compound; symmetry; functional; average volume per atom [A^3/atom]
Cu2CdSnTe2S2; Fmm2; PET-OMat-S (machine-learned potential); 26.1